Simulation summary

beta-Si3N4 [P63/m], Hf on Si's site, charge -2, no free-carrier scattering, 1e20 defects/cm³, averaged over directions by HSE06 (partly with r2SCAN force constants) + T-matrix and Boltzmann transport (remark: the same calculation in r2SCAN missed its lab check on dopants that give free carriers; this method makes the pure crystal's conductivity far too high) -> lattice thermal conductivity κL at 300 K in the mass-only approximation for defect scattering 69.1 W/mK